Ir2Al8Ge [C2/m, No. 12] | DFT (r2SCAN) | calculated band gap 0.0 eV
(11-20) ordered AlAs0.6Sb0.4 surface [R3m, No. 160], thickness t = 4.1 Å | hybrid DFT (HSE06) | calculated band gap 2.4 eV
Gd2OS2 [P21/c, No. 14] | HISS | calculated band gap 3.6 eV
SnInS2Br [P21/m, No. 11], 2D form, 1-layer slab | DFT-LDA | calculated band gap 1.6 eV
Sn5CdSe6 [C2/m, No. 12] | DFT (PBEsol) | calculated band gap 0.0 eV
Ti4MoBi [C2/m, No. 12] | hybrid DFT (HSE06) | calculated band gap 0.0 eV
AuCu3Al2 [I41/amd], (001) surface, 11.5 Å film | r²SCAN+rVV10 | calculated band gap 0.0 eV
(10-11) Pt2Sn5 surface [R-3m, No. 166], thickness t = 7.8 Å | hybrid DFT (HSE06) | calculated band gap 0.0 eV
Ag2ZnIn [I4/mmm], (100) surface, 4.1 Å film | DFT-LDA | calculated band gap 0.0 eV
InFe3Ir4O14 [R-3m, No. 166] | hybrid DFT (HSE06) (remark: not the ground state; doubtful) | calculated band gap 0.0 eV
Pt2Ga2Al [P-3m1] | HSE12 | calculated band gap 0.0 eV
(110) Fe5Co4 surface [I4/mmm, No. 139], thickness t = 5.9 Å | PBEsol+DMFT | calculated band gap 0.0 eV
Nb2MoGa2 [P4/mbm], (100) surface, 10.1 Å film | DFT (PBEsol) | calculated band gap 0.0 eV
TiNbPdZn [P4mm, No. 99] | hybrid DFT (HSE06) | calculated band gap 0.0 eV
(11-20) TiPdGe surface [P-6m2, No. 187], thickness t = 4.3 Å | DFT-LDA | calculated band gap 0.0 eV
Sc5GeS5, slab cut parallel to the (100) plane, ~11 Å thick, indexed on the ordered crystal's axes, outermost Sc replaced by In | DFT (PBEsol) | calculated band gap 0.0 eV